| Compound | Case | Functional | Remark | Result |
|---|---|---|---|---|
| β-Si3N4(0001) (NH2: 6.0 nm⁻², NH: 6.0 nm⁻²) | those unreacted N-H bonds that were held in place (11 per cell) around the step N-H* + MoF6 → N-MoF5* + HF, slab model with a cell area of 1.5 nm² | finite-field PBEsol | not checked against measurements; other bonds also changed, which the equation doesn't show; the product may have lower forms; each bond is taken as a local mode | total integrated IR intensity of their stretching bands after the step (out-of-plane polarization) 126 km/mol |
| α-cristobalite SiO2(101) surface with 4.9 single silanol groups per nm² | those unreacted O-H bonds that were held in place (4 per cell) around the step Hf-O-H* + GaMe3 → Hf-O-GaMe2* + CH4 (earlier: HfCl4 binds at O-H and loses Cl as HCl, then H2O replaces the grafted group's Cl with OH, releasing HCl (three times)), slab model with a cell area of 1.6 nm² | finite-field PBEsol | not checked against measurements; each bond is taken as a local mode | combined infrared band strength of their stretches prior to the step, for polarisation normal to the surface 32 km/mol |
| hydroxylated α-Al2O3(0001) slab bearing 15.3 bridging OH per square nanometer of surface | those unreacted O-H bonds that were held in place (16 per cell) around the step O-H* + SiMe3Cl → O-SiMe3* + HCl, slab model with a cell area of 1.4 nm² | finite-field PBEsol | not checked against measurements; each bond is taken as a local mode | combined infrared band strength of their stretches prior to the step, for polarisation normal to the surface 85 km/mol |